DFT results

crystal, case, method, remark, initial-state O 1s binding-energy shift (relative to its element's mean in the defect-free film) [eV], initial-state O 1s binding-energy shift (relative to the same atom without the defect) [eV]
a-GaZnO (Ga:Zn = 2:1), "O atom (bonded to 2 Ga and 1 Zn; 2.87 Å from the defect) at an O vacancy with one H 3.4 Å away (charge +1; as H on metal; the missing O was bonded to 2 Ga and 1 Zn; the metals nearest to the vacant site are Ga at 1.7 Å, Ga at 2.0 Å, Zn at 2.1 Å, Ga at 3.3 Å and Zn at 3.4 Å)", DFT-r2SCAN, "not checked against measurements; a learned potential made the glass; without the cell's charged background, about 0.2 eV higher per unit of positive charge; with the core hole its sign may differ", -0.20, -0.30
a-InZnO (In:Zn = 2:1), "O atom (bonded to 4 In; 2.58 Å from the defect) at an O vacancy holding two H (charge 0; as two H on metals; the missing O was bonded to 4 In; nearest metals In at 1.9 Å, In at 2.1 Å, In at 2.4 Å, In at 2.6 Å and In at 3.4 Å)", DFT-r2SCAN, not checked against measurements; a learned potential made the glass; with the core hole its sign may differ, 0.25, -0.40
"amorphous multicomponent oxide with In, Ga and Zn cations in a mole ratio of 1:4:1", "O atom (neighbours Ga at 1.81 Å (which has 4 O), Zn at 1.88 Å (4 O), Zn at 2.05 Å (4 O); 2.63 Å from the defect) at an O vacancy (charge +2; the missing O was bonded to 2 In and 1 Ga; nearest metals In at 2.3 Å, Ga at 2.7 Å, In at 2.8 Å, Ga at 3.1 Å and Ga at 3.3 Å)", DFT-r2SCAN, "not checked against measurements; a learned potential made the glass; without the cell's charged background, about 0.2 eV higher per unit of positive charge; with the core hole its sign may differ", -0.43, -0.61
"amorphous multicomponent oxide with In, Ga and Zn cations in a mole ratio of 2:1:2", "O atom (bonded to 1 In, 1 Ga and 2 Zn; 3.77 Å from the defect) at interstitial H (charge -1; as a hydroxyl; nearest metals In at 2.6 Å, In at 2.6 Å, Zn at 2.8 Å, In at 2.9 Å and Zn at 3.1 Å)", DFT-r2SCAN, "not checked against measurements; a learned potential made the glass; it may ionize in a larger cell; metals trap two of the electrons, and in HSE06 such forms are almost never as stable as charge +1; without the cell's charged background, about 0.2 eV higher per unit of positive charge; with the core hole its sign may differ", 0.41, -0.07
a-InGaO (In:Ga = 1:5), "O atom (bonded to 3 Ga; 2.78 Å from the defect) at an O vacancy (charge 0; the missing O was bonded to 1 In and 2 Ga; nearest metals Ga at 1.4 Å, In at 1.7 Å, Ga at 2.6 Å, Ga at 3.5 Å and Ga at 3.5 Å)", DFT-r2SCAN, not checked against measurements; a learned potential made the glass; includes a lasting rearrangement of the glass; with the core hole its sign may differ, -0.45, -0.65